amorphous In-Ga-Zn-O (In:Ga:Zn = 1:3:6), 7 In atoms, pristine, quenched model 8 by r2SCAN meta-GGA (remark: not checked against measurements; a learned potential made the glass) -> std dev of initial-state ΔBE(In 1s) over atomic sites 0.27 eV, most negative deviation of the initial-state indium 1s binding energy from its mean -0.44 eV, highest initial-state In 1s binding energy minus the mean for the same atoms 0.38 eV
amorphous In-Ga oxide (In:Ga = 1:2), 24 In atoms, defect-free, quenched sample 5 by r2SCAN meta-GGA (remark: not checked against measurements; a learned potential made the glass) -> std dev of initial-state ΔBE(In 1s) over atomic sites 0.25 eV, most negative deviation of the initial-state indium 1s binding energy from its mean -0.71 eV, highest initial-state In 1s binding energy minus the mean for the same atoms 0.43 eV